Calculated properties

| Compound | Symmetry | System | Method | Computed minimum direct band gap [eV] |
|---|---|---|---|---|
| Ag1 Ba2 Li1 P2 | P6̄m2 | at the lattice parameters of LiBa₂AgAs₂ | revM06 | 2.566 |